PBEsol run on ScInO3 (R3c) finished: orientationally averaged effective hole mass (harmonic average) = 1.846 m0, modulus of rigidity (Hill average) = 70.69 GPa, aggregate Young's modulus Y (VRH) = 186.9 GPa, c11 = 294.8 GPa, c12 = 154.0 GPa
PBE run on matlockite-type SrFCl (P4/nmm, tetragonal) (remark: doubtful) finished: orientationally averaged effective hole mass (harmonic average) = 1.665 m0
PBE run on ordered Sr₀.₅Ca₀.₅Te (R-3m, rhombohedral) finished: orientationally averaged effective hole mass (harmonic average) = 0.343 m0
r2SCAN run on Pb₂HfSnO₆ (P4mm, tetragonal) finished: orientationally averaged effective hole mass (harmonic average) = 0.919 m0
r2SCAN run on wolframite-type MgWO₄, under biaxial strain of -0.8% in the (100) plane (remark: doubtful) finished: orientationally averaged effective hole mass (harmonic average) = 3.544 m0
PBE run on RbAsF₆ (R-3, rhombohedral) (remark: doubtful) finished: orientationally averaged effective hole mass (harmonic average) = 7.274 m0
PBEsol run on ilmenite-type MnNiO₃, under biaxial strain of -2.4% in the (11-20) plane (remark: doubtful) finished: orientationally averaged effective hole mass (harmonic average) = 1.080 m0, total energy per atom referenced to zero strain = 13.10 meV atom⁻¹
LDA run on α-V₂O₅ (Pmmn, orthorhombic) (remark: doubtful: it relaxed to a cell whose proportions differ from the given one's by over 8%) finished: orientationally averaged effective hole mass (harmonic average) = 1.774 m0
PBE run on Pb₂SnTiO₆ (Pmm2, orthorhombic) (remark: doubtful) finished: orientationally averaged effective hole mass (harmonic average) = 0.688 m0
LDA run on Li2BiNbO6 (R3), +0.5% uniaxial strain along [0001] (remark: doubtful) finished: orientationally averaged effective hole mass (harmonic average) = 2.186 m0
r²SCAN+rVV10 run on SnBr₂ (Pnma, orthorhombic), in the SnCl₂ lattice (remark: doubtful) finished: orientationally averaged effective hole mass (harmonic average) = 1.041 m0
PBE+rVV10L run on PAsO₄ (Pnma, orthorhombic), (001) biaxial strain, ε_∥ = -2.4%, ε_⊥ = 0 finished: orientationally averaged effective hole mass (harmonic average) = 2.861 m0
TPSS run on InS, ultrathin sheet, +1.5% in-plane uniaxial strain perpendicular to the shortest lattice vector, other dimensions fixed (remark: doubtful) finished: orientationally averaged effective hole mass (harmonic average) = 3.281 m0
PBE run on ordered Cs₀.₅Rb₀.₅PbBr₃ (P4/mmm, tetragonal) finished: orientationally averaged effective hole mass (harmonic average) = 0.174 m0
LDA run on LuHf2NbO8 (Cmm2) finished: orientationally averaged effective hole mass (harmonic average) = 2.671 m0
PBE run on ordered Ga₀.₅Al₀.₅P₀.₅Sb₀.₅ (Pmm2, orthorhombic) (remark: doubtful: the gap is so narrow that the bands may be inverted) finished: orientationally averaged effective hole mass (harmonic average) = 0.125 m0
PBE run on ordered Cd₀.₅Zn₀.₅GeO₃ (R3, rhombohedral) (remark: doubtful) finished: orientationally averaged effective hole mass (harmonic average) = 2.872 m0
SCAN run on rock-salt SrTe (Fm-3m, cubic), (001) biaxial strain, ε_∥ = +3%, ε_⊥ = 0 finished: orientationally averaged effective hole mass (harmonic average) = 0.400 m0, total energy per atom referenced to zero strain = 17.52 meV atom⁻¹, mean in-plane stress σ_∥ (positive = tensile) = 2.316 GPa
PBE run on Zr₃Si₃N₈ (R-3m, rhombohedral) finished: orientationally averaged effective hole mass (harmonic average) = 0.642 m0
r2SCAN run on YSc₄GaN₆ (Cm, monoclinic), under biaxial strain of -0.5% in the (100) plane finished: orientationally averaged effective hole mass (harmonic average) = 0.542 m0, total energy per atom referenced to zero strain = 0.928 meV atom⁻¹, mean in-plane stress σ_∥ (positive = tensile) = -2.229 GPa
PBE+D3 run on In₃BP₄ (P-43m, cubic) finished: orientationally averaged effective hole mass (harmonic average) = 0.485 m0
r²SCAN+D3(BJ) run on Ga4Al2P3As3 (P3m1), -0.5% uniaxial strain along [11-20] finished: orientationally averaged effective hole mass (harmonic average) = 0.273 m0
r2SCAN run on ordered In₀.₅Ga₀.₅AlO₃ (R3, rhombohedral) (remark: doubtful) finished: orientationally averaged effective hole mass (harmonic average) = 1.914 m0
LDA run on ordered Ge₀.₅Si₂.₅N₄ (I-4, tetragonal) (remark: doubtful) finished: orientationally averaged effective hole mass (harmonic average) = 1.298 m0
mBJ run on MgZnGa4O8 (F-43m) (remark: doubtful) finished: orientationally averaged effective hole mass (harmonic average) = 1.528 m0
RPBE run on Hf₂N₂S (P6₃/mmc, hexagonal), under biaxial strain of -4.5% in the (0001) plane finished: orientationally averaged effective hole mass (harmonic average) = 0.432 m0
PBE run on CuGaW2O8 (P2), -3% uniaxial strain along [100] (remark: doubtful) finished: orientationally averaged effective hole mass (harmonic average) = 2.968 m0
PBE run on Cu₂Cd₃P₁₀ (R3m, rhombohedral), uniaxial strain ε = -1% along [1-100] (remark: doubtful) finished: orientationally averaged effective hole mass (harmonic average) = 0.466 m0
PBE run on wurtzite AlN (P63mc), +1% uniaxial strain along [0001] finished: orientationally averaged effective hole mass (harmonic average) = 0.666 m0
LDA run on BeCd₄Zn₃Te₈ (Pm, monoclinic), under biaxial strain of -1% in the (100) plane finished: orientationally averaged effective hole mass (harmonic average) = 0.226 m0, total energy per atom referenced to zero strain = 1.524 meV atom⁻¹, mean in-plane stress σ_∥ (positive = tensile) = -0.851 GPa
revTPSS run on BeSc₃PS₄ (P-43m, cubic) finished: orientationally averaged effective hole mass (harmonic average) = 1.135 m0
PBE run on Ge₄TiSnO₈ (P2/m, monoclinic) (remark: doubtful) finished: orientationally averaged effective hole mass (harmonic average) = 1.244 m0